DFT results

At the GGA-PBEsol level, LuLa4Sc3Si4 (C2/m) (uniaxially strained by -0.5% along [001]) shows a volume of 24.6 Å³ per atom. According to r²SCAN+rVV10, LaBiFe2O6 (R3) (remark: doubtful: it includes the strain energy of another functional's geometry) has an E_f of -2.13 eV atom⁻¹. According to GGA-PBEsol, MoRuNi2 (Pmmm) (constrained to the MoFeNi2 lattice) has an avg. NN distance rNN of 2.489 angstrom and an avg. NN distance at the Ru site (12 neighbors) of 2.544 angstrom. According to GGA-PBE, RuMn3Se8 (R-3) has an electronic DOS in a window of about ±0.4 eV centered on the Fermi energy of 0.486 states/eV per atom, a spin polarisation of the electronic states near the Fermi level of -84.38 % and a largest atomic spin magnetic moment of 1.190 μB. At the SCAN level, LuWAs3 (R-3c) shows an electronic DOS in a window of about ±0.2 eV centered on the Fermi energy of 0.587 states/eV per atom. At the GW (G0W0 from PBE) level, perovskite-type rubidium niobate (Amm2) shows a calculated bandgap energy of 3.50 eV. At the PET-OMAD-S (machine-learned potential) level, ordered Ge1.5Si1.5N4 (R3) shows a volume of 10.4 Å³ per atom. At the r2SCAN meta-GGA level, ordered Pt2Si0.5Ge2.5 (Imm2) shows an electronic DOS in a window of about ±0.2 eV centered on the Fermi energy of 0.429 states/eV per atom. According to r2SCAN meta-GGA, YScSi2O7 (C2) (C2-ordered, unlike-pair fraction 100%) has a calculated bandgap energy of 5.20 eV. At the r2SCAN meta-GGA level, Rb2AuMnCl6 (P-3m1) shows a net magnetization of 0.40 Bohr magnetons per atom. At the r²SCAN+D3(BJ) level, Ga6N5P (Cm) shows a calculated bandgap energy of 0.16 eV. According to GGA-PBEsol, a sheet of VS2 (+3% uniaxial strain in its plane, at right angles to a shortest lattice vector) has an avg. NN distance rNN of 2.337 angstrom, a distance between the outermost atomic planes of 2.946 angstrom, a d_min(S–first shell) of 2.337 angstrom, a largest S–ligand distance in the first coordination shell of 2.359 angstrom and a lateral strain ε_lat (in-plane) of -0.727 %.